Simulation summary

CsCl (F-43m) by HSE06@PBE → calculated smallest direct gap 5.965 eV [measured: CsCl (Pm-3m): band gap = 8.3 eV]